Calculated properties

tetragonal Ca2Ni3IrP4 (P-4m2) was studied in DFT-r2SCAN, where its atomic volume equals 14.7 A^3/atom.

The 119Sn Mössbauer spectrum of Y3Ru2Sn3 (C2/m) was studied in DFT-r2SCAN, where its ⟨δ⟩ relative to CaSnO3 or SnO2 equals 1.89 mm/s.

Within r2SCAN+U, monoclinic InPuBr4 (C2/c) is found to have a calculated band gap of 1.48 eV.

Ba2MnIrO6 (Fm-3m) was studied in r2SCAN+U, where its shear modulus of elasticity equals 66.1 GPa, its elastic modulus (E) equals 170 GPa, its ν equals 0.29, its crystallographic density Dx equals 7.55 g/cm³, its bulk modulus equals 132 GPa and its universal anisotropy index A^U equals 0.21.